Calculations on NiPd₂Si₆ (space group P3̄m1) with HSE06 yield a volume of 14.9 Å³ per atom.
With LDA, we obtain for AlGa₅N₅As (space group P3m1) a volume of 12.6 Å³ per atom.
With GAM, we obtain for PdSi2 (space group Fm-3m) a volume of 15.5 Å³ per atom.
Calculations on NbTaSi₂As₂ (space group P4mm) with PBEsol yield a volume of 15.8 Å³ per atom.
Calculations on NiTaHfSi₃ (space group Amm2) with LDA yield a volume of 14.7 Å³ per atom.
Calculations on SnHgSe (space group Cmme) (3 GPa) with PET-OMAD-S (machine-learned potential) yield a volume of 24.0 Å³ per atom.
Calculations on MoWNb₂ (space group Fm3̄m) with r2SCAN yield a volume of 16.7 Å³ per atom.
With HISS, we obtain for Al₃Ga₂InAs₄Sb₂ (space group Cm) (ε_[100] = +3%, uniaxial) a volume of 25.8 Å³ per atom.
With PBEsol, we obtain for Cs₃F₂Cl (space group P3̄m1) a volume of 30.5 Å³ per atom.
Calculations on TaNaOCl₄ (space group C2) (-0.8% (100) biaxial strain) with r2SCAN+D3(BJ) yield a volume of 22.1 Å³ per atom.
Calculations on Al₂GaAs₃ (space group C222) with r2SCAN yield a volume of 22.8 Å³ per atom.
Calculations on YFe2SiP (space group I4mm) with PBEsol yield a volume of 13.9 Å³ per atom.